tetragonal Mg-Ga-Al compound MgGa2Al2 in I4/mmm; MACE-MPA-0 (machine-learned potential); Voigt–Reuss–Hill shear modulus: 11.93 GPa; Young's modulus E in the Hill approximation: 33.60 GPa; single-crystal elastic constant C11: 79.43 GPa; single-crystal elastic constant C12: 48.96 GPa; single-crystal elastic constant C13: 46.60 GPa; single-crystal elastic constant C33: 117.4 GPa
CoWMo6 in C2/m; PET-OMat-S (machine-learned potential) (remark: not the ground state; doubtful: the cell and its end members may not have kept one structure); energy of mixing ΔE_mix (reference states: WMo3 and CoMo3, both in space group Immm): 18.16 meV atom⁻¹
orthorhombic W-Mo compound W2Mo in Cmmm; r²SCAN; electron-phonon resistivity at 300 K: 6 μΩ cm
orthorhombic In3PAs2 in Imm2; optB86b-vdW; cell volume per atom: 28 Å^3/atom
tetragonal barium aluminum sulfide (BaAl2S4) in I422; PET-OMat-S (machine-learned potential); ΔHf: -1.5 eV atom⁻¹
InGa3Al2P6 in Cm; PBEsol+D3; average electron effective mass: 0.35 m_0
cubic Au-In compound Au3In in Pm-3m; r²SCAN (remark: without LO-TO splitting); highest-frequency Γ mode without LO–TO splitting: 131 cm^-1
Sr2ScLaIr in P4/mmm; BLYP; near-Fermi-level density of states (DOS, window half-width ≈ 0.2 eV): 1.437 states/eV per atom
trigonal ZrPtS3Te in P3m1, +1% equibiaxial strain in (0001), other strain components zero; rVV10 (remark: doubtful: the gap is so narrow that the bands may be crossed or inverted); calculated minimum vertical band gap: 0.440 eV
orthorhombic Ag-Hg compound Ag4Hg in Immm; LDA; cell volume per atom: 17 Å^3/atom
tetragonal Cd2GeO4 in I-42m; GGA-PBEsol; ΔHf: -1.4 eV atom⁻¹
monoclinic lanthanum yttrium palladium oxide (LaY3Pd4O10) in Pm, (001) biaxial strain, ε = -2.4%; GGA-PBEsol; lowest optical-branch frequency at the BZ center (negative for an imaginary mode): 95.17 cm^-1; relative permittivity εr (electronic contribution, averaged over directions): 7.362; n∞ (orientational average): 2.713
rhombohedral CuCN in R3m; r²SCAN+D3(BJ) (remark: doubtful: it relaxed to a cell whose proportions differ from the given one's by over 8%); calculated electronic band gap: 2.4 eV
monoclinic ordered Hf0.5Ti2.5MoGa2 in C2/m, (001) biaxial strain, ε = +0.8%; HSE; cell volume per atom: 16 Å^3/atom
monoclinic SrPbHgO2ICl in Cm; MACE-MPA-0 (machine-learned potential); lowest optical-branch frequency at the BZ center (negative for an imaginary mode): 44.53 cm^-1
hcp Co in P63/mmc, -1% uniaxial strain along [1-100]; GGA-PBEsol (remark: doubtful); Fermi-surface average of vF: 3.470 10⁵ m/s
orthorhombic Ti-Mo-Pt-Ni compound TiMoPtNi in Pmmm; SCAN; ΔHf: -0.5 eV atom⁻¹
rhombohedral tungsten vanadium telluride (WVTe4) in R3m, fixed WMoTe4 cell; HSEsol; maximum local spin moment: 1.425 Bohr magnetons
cubic Sc-Ir-Co-Al compound ScIrCoAl in F-43m; PET-OMat-S (machine-learned potential) (remark: without LO-TO splitting); highest-frequency Γ mode without LO–TO splitting: 308 cm^-1
orthorhombic Pt-Ni compound PtNi5 in Cmmm, fixed CoNi5 cell; HSE; magnetization M: 0.8 μB/atom
tetragonal Mg2Zr2Au2AgZn in P-4m2; r²SCAN; basal-plane ρe-ph at 300 K: 21.07 μΩ cm; phonon resistivity ρph parallel to c at T = 300 K: 23.85 μΩ cm; EPC constant λ: 0.261; electron MFP at 300 K: 10.33 nm
trigonal ordered Ti0.5Hf0.5S0.5Se1.5 in P3m1, at a pressure of 1.5 GPa; r²SCAN+rVV10; lowest optical-branch frequency at the BZ center (negative for an imaginary mode): 31.13 cm^-1
rhombohedral magnesium aluminum tin oxide (MgAl2SnO6) in R3; GGA-PBEsol; θD^el: 728.6 K
GaAl2Sb3 in C2221; r²SCAN; speed of sound (shear waves, polycrystal): 2.675 km/s; θD^el: 286.7 K
trigonal InB5P4As2 in P3m1; r²SCAN; ΔHf: -0.2 eV atom⁻¹
Nb4AuZnC2 in P-6m2, on the lattice of Nb4AuAlC2; GGA-PBEsol; near-Fermi-level density of states (DOS, window half-width ≈ 0.2 eV): 0.504 states/eV per atom
hexagonal niobium tungsten vanadium carbide (NbW4VC6) in P-6m2; AM05; cell volume per atom: 10 Å^3/atom
tetragonal ordered MgSe0.2Te0.8 in I-4m2, -3% equibiaxial strain in (001), other strain components zero; PBEsol+D3; energy relative to the unstrained structure: 16.97 meV atom⁻¹; mean in-plane normal stress in the tension-positive convention: -3.033 GPa
hexagonal Sc2GeS in P6_3/mmc; r²SCAN; volumetric mass density: 4.083 g/cc; average nearest-neighbor distance: 2.691 Å; lattice constant a: 3.764 Å; unit-cell edge length c: 12.90 Å; S-site bond length averaged over the 6 nearest neighbours: 2.738 Å
cubic Ti-Nb-V-W compound TiNbVW in F-43m; vdW-DF3-opt2; cell volume per atom: 16 Å^3/atom
Sc2C in P-3m1, +1% biaxial strain in the (0001) plane; LDA; near-Fermi-level density of states (DOS, window half-width ≈ 0.2 eV): 0.979 states/eV per atom; Fermi-surface average of vF: 2.054 10⁵ m/s; energy relative to the unstrained structure: 3.170 meV atom⁻¹; mean in-plane normal stress in the tension-positive convention: 2.436 GPa
monoclinic Mg-Ir-Rh-Cu compound Mg6IrRh2Cu3 in C2/m, at a pressure of 12 GPa; HSE; near-Fermi-level density of states (DOS, window half-width ≈ 0.4 eV): 0.250 states/eV per atom